DFT results

hydroxyl-terminated hexagonal La2O3(0001) with a surface OH density of 10.0 nm⁻², band of the antisymmetric La-O stretch of OH bonded to three La (mixed with the bend of OH bonded to three La; one mode per cell) at the reacting site before the step O-H* + SiMe3(NMe2) → O-SiMe3* + HNMe2, computational cell 1.2 nm² in area; PBEsol (remark: one of several forms of this termination); average bond length for the stretching mode: 2.485 Å
(101)-oriented alpha-cristobalite SiO2 with 4.9 Q3 Si-OH surface sites per nm², band of the O-H stretch of weakly hydrogen-bonded OH bonded to Si (the higher in wavenumber of 2 such; 2 modes per cell) at the reacting site before the step O-SiMe3* + Al2Me6 → O-Al2Me5* + SiMe4 (earlier: SiMe3(NMe2) binds at O-H and loses NMe2 as HNMe2), computational cell 1.6 nm² in area; r2SCAN+rVV10; average bond length for the stretching mode: 0.965 Å; bond-projected interatomic force constant in Cartesian coordinates: 48.6 eV/Å²; H···O hydrogen bond distance: 2.42 Å